DFT results

Q: What does r2SCAN+rVV10 give for the HgGa2S2 (0001) surface (space group R-3m, no. 166)?
A: The surface formation energy is 0.2 J/m^2.